Simulation summary

Pd₆GeSi₂ (P31m), neutral Pd vacancy (V(Pd)) (11-fold site), 27-atom cell, chemical potentials of the pure elements | LAK (remark: doubtful: it includes the strain energy of another functional's geometry) | formation energy 1.20 eV
In4AsSb3 (R3m), neutral Sb vacancy (site 3 of 3), 32-atom cell, from the pure elements | GGA-PBEsol | formation energy 2.09 eV
PtSSe, neutral Pt-on-S antisite in a sheet, 36-atom cell, from the pure elements | GGA-PBE (remark: doubtful: it includes the strain energy of another functional's geometry) | formation energy 2.06 eV
Al₄SnO₈ (C2/m), neutral O vacancy (V(O)) (next to 3 Al), 26-atom cell, chemical potentials of the pure elements | MACE-MPA-0 (machine-learned potential) | formation energy 6.92 eV
tin monocarbide (R3m), neutral Sn vacancy (V(Sn)) (site 2 of 4), 32-atom host supercell, C-rich regime | PBE+D3(BJ) (remark: doubtful: it includes the strain energy of another functional's geometry) | formation energy 3.83 eV
AgFeGa4Se8 (C2), neutral Fe interstitial, 28-atom cell, from the pure elements | GGA-PBE | formation energy 0.07 eV
AlBNP (P3m1), neutral B vacancy (V(B)), 36-atom cell, chemical potentials of the pure elements | PBE+D3(BJ) | formation energy 3.35 eV
elemental selenium (P3₁21), neutral O interstitial defect (Oᵢ), 27-atom cell, chemical potentials of the pure elements | SevenNet-0+D3(BJ) (machine-learned potential) | formation energy -0.33 eV
yttrium indate (R32), neutral O vacancy (V(O)) (site 2 of 2), 30-atom cell, chemical potentials of the pure elements | GGA-PBEsol | formation energy 4.34 eV
NaBiF₂Br₂ (P4mm), neutral Br-on-Na antisite (Br(Na)), (001) biaxial strain ε = +2%, 24-atom cell, relative to the pure elements | LDA (remark: doubtful: it includes the strain energy of another functional's geometry) | formation energy 4.66 eV
InGaPAs (P3m1), neutral As vacancy (site 3 of 3), 36-atom cell, from the pure elements | PET-OMat-S (machine-learned potential) | formation energy 1.54 eV
In3Ga2As5 (Cm), neutral In vacancy (site 1 of 2), 30-atom cell, from the pure elements | GGA-PBEsol | formation energy 2.97 eV
ditantalum pentoxide (Cm), neutral O vacancy (V(O)) (site 11 of 11), 42-atom host supercell, Ta-rich regime | r²SCAN+rVV10 (remark: doubtful: it includes the strain energy of another functional's geometry) | formation energy 0.71 eV
Mg2Zn3S5 (Cm), neutral Mg-on-Zn antisite (site 3 of 3), 30-atom cell, from the pure elements | GGA-PBE (remark: doubtful: it includes the strain energy of another functional's geometry) | formation energy -1.17 eV
CsCl-type ruthenium monoaluminide, neutral Al vacancy (V(Al)), 32-atom host supercell, Al-rich regime | GGA-PBEsol | formation energy 4.58 eV
InGa₅As₂Sb₄ (P1), neutral native Sb interstitial (Sbᵢ), 24-atom cell, chemical potentials of the pure elements | GGA-PBEsol (remark: doubtful: it includes the strain energy of another functional's geometry) | formation energy 2.04 eV
chalcopyrite copper gallium ditelluride, neutral Li interstitial defect (Liᵢ), 32-atom cell, chemical potentials of the pure elements | PW91 (remark: doubtful: it includes the strain energy of another functional's geometry) | formation energy -0.26 eV
Ti₂NbCN₂ (P3m1), neutral Ti vacancy (V(Ti)) (next to 6 N), 24-atom cell, chemical potentials of the pure elements | LAK (remark: doubtful: it includes the strain energy of another functional's geometry) | formation energy 2.85 eV
In₃GaSe₂S₂ (P3m1), neutral Se vacancy (V(Se)) (site 2 of 2), (0001) biaxial strain ε = +1.5%, 32-atom cell, relative to the pure elements | MACE-MPA-0 (machine-learned potential) (remark: doubtful: it includes the strain energy of another functional's geometry) | formation energy 1.79 eV
CoZnTe₂ (P4̄m2), neutral Te vacancy (V(Te)), (001) biaxial strain ε = +3%, 32-atom cell, relative to the pure elements | GGA-PBEsol | formation energy 3.36 eV
3C-metallic silver, neutral vacancy (V(Ag)), 27-atom cell, chemical potentials of the pure elements | r²SCAN | formation energy 0.94 eV; vs experiment: Ag (Fm-3m): vacancy formation energy = 1.09 eV (near the melting point, equilibrium measurements)
Zr2CS MAX phase (P63/mmc), neutral S vacancy, 32-atom cell, from the pure elements | MACE-MPA-0 (machine-learned potential) | formation energy 4.03 eV
Hf₃ZrO₈ (I4̄2m), neutral O vacancy (V(O)) (next to 1 Hf and 1 Zr), 24-atom cell, chemical potentials of the pure elements | TPSS (remark: doubtful: it includes the strain energy of another functional's geometry) | formation energy 6.08 eV
marcasite-type ruthenium diarsenide (Pnnm), neutral As-on-Ru antisite (As(Ru)), 24-atom host supercell, Ru-rich regime | SevenNet-0 (machine-learned potential) | formation energy 2.02 eV